We ran r²SCAN+rVV10 on CsInBiSb (Pc, No. 7) and found that its ΔEf is -0.4 eV atom⁻¹.

We ran r²SCAN+U+rVV10 on CoB2O3F2 (Cm, No. 8) and found that its ΔEf is -2.5 eV atom⁻¹.

We ran r2SCAN on Mg2TaN3 (Cmc21, No. 36) and found that its ΔEf is -1.3 eV atom⁻¹.

We ran HSE06 on Ba3Tm4O9 (R3, No. 146) and found that its ΔEf is -3.4 eV atom⁻¹.

We ran PBE on LiSrAs (Pnma, No. 62) and found that its ΔEf is -1.0 eV atom⁻¹.

We ran r2SCAN on Ce4B2Cl5 (Immm, No. 71) and found that its ΔEf is -1.8 eV atom⁻¹.

When TmVTeO6 (P-421m, No. 113) is calculated with r²SCAN+rVV10, the ΔEf is -2.5 eV atom⁻¹.

We ran rev-vdW-DF2 on ZrNBr (zirconium nitride bromide) (Pmmn, No. 59) and found that its ΔEf is -1.7 eV atom⁻¹.

We ran r²SCAN+rVV10 on Cs4Tc6S13 (C2/c, No. 15) and found that its ΔEf is -1.0 eV atom⁻¹.

When Ba4Ti2O5Cl4 (P4/mmm, No. 123) is calculated with r²SCAN+U, the ΔEf is -3.0 eV atom⁻¹.

When CsAlI4 (cesium tetraiodoaluminate) (Pnma, No. 62) is calculated with r²SCAN+rVV10, the ΔEf is -1.2 eV atom⁻¹.

We ran r2SCAN on Zr2VGe3Sb3 (P4/nmm) and found that its ΔEf is -0.5 eV atom⁻¹.

When YFe2Co3 (R3m, No. 160) is calculated with r2SCAN, the ΔEf is 0.0 eV atom⁻¹.

When (H3O)Cl3 (R3m, No. 160) is calculated with r²SCAN+rVV10, the ΔEf is -0.7 eV atom⁻¹.

When TlSnBr3 (R3, No. 146) is calculated with r²SCAN+rVV10, the ΔEf is -0.8 eV atom⁻¹.

We ran r²SCAN+D4 on H2SeCl2O4 (Cm, No. 8) and found that its ΔEf is -0.5 eV atom⁻¹.

When TiSCl (Pmmn, No. 59) is calculated with HSE06+D3, the ΔEf is -1.7 eV atom⁻¹.

When IrZnGe (P4/nmm, No. 129) is calculated with r2SCAN, the ΔEf is -0.3 eV atom⁻¹.

We ran r²SCAN+rVV10 on ordered GdSb0.5As0.5 (R-3m, No. 166) and found that its ΔEf is -1.5 eV atom⁻¹.

When SrB2C6 (P6/mmm, No. 191) is calculated with r2SCAN, the ΔEf is -0.2 eV atom⁻¹.

We ran r²SCAN+U+rVV10 on RbMnTiO4 (P21/m, No. 11) and found that its ΔEf is -2.6 eV atom⁻¹.

We ran r2SCAN on LiIn3As2Se2 (P-4m2, No. 115) and found that its ΔEf is -0.7 eV atom⁻¹.

We ran r²SCAN+rVV10 on LiMnGeF7 (Pnn2) and found that its ΔEf is -2.9 eV atom⁻¹.

When PbMnF4 (Fdd2, No. 43) is calculated with PBE+U, the ΔEf is -2.8 eV atom⁻¹.

When EuAl2C2 (P-3m1, No. 164) is calculated with PBE, the ΔEf is -0.2 eV atom⁻¹.

When RbOsF6 (R-3, No. 148) is calculated with r2SCAN, the ΔEf is -2.4 eV atom⁻¹.

When Ba2AuInO4 (P4/mmm, No. 123) is calculated with r2SCAN, the ΔEf is -2.1 eV atom⁻¹.

We ran r²SCAN+U+rVV10 on cubic BaFeO3 and found that its ΔEf is -2.2 eV atom⁻¹.

We ran r2SCAN on KNaV2O6 (C2/c, No. 15) and found that its ΔEf is -2.5 eV atom⁻¹.

We ran r²SCAN+U on Mn2F5 (C2, No. 5) and found that its ΔEf is -2.8 eV atom⁻¹.

When ThPTe (P21/c, No. 14) is calculated with HSE06, the ΔEf is -1.4 eV atom⁻¹.

When Fe2CrAl (Fm-3m) is calculated with r2SCAN, the ΔEf is 0.0 eV atom⁻¹.